hexagonal Ti6FeZn2 (space group P-62m)
functional: r²SCAN
net spin moment: 0.00 Bohr magnetons per atom

K3TiV2O8 (space group C2/m)
functional: r2SCAN+U
net spin moment: 0.00 Bohr magnetons per atom

Ag2CuPuCl8 (space group P-1)
functional: r2SCAN+U+rVV10
net spin moment: 0.00 Bohr magnetons per atom

orthorhombic BaZnMnSe3 (space group Cmcm)
functional: r2SCAN+rVV10
net spin moment: 0.00 Bohr magnetons per atom

MnFeTi(PO4)3 (space group R3c)
functional: r2SCAN+U
net spin moment: 0.00 Bohr magnetons per atom

Sr3Ca5Mn3Fe5O24 (space group P1)
functional: r2SCAN+U
net spin moment: 0.72 Bohr magnetons per atom

C8H12Br4CuN6 (space group P21/c)
functional: r2SCAN+rVV10
net spin moment: 0.00 Bohr magnetons per atom

hexagonal Ca2Co12P7 (space group P-6)
functional: r²SCAN
net spin moment: 0.36 Bohr magnetons per atom